Task: estimate the HISS result for C5H10N10O2 [P-1].
Answer: calculated bandgap energy 5.13 eV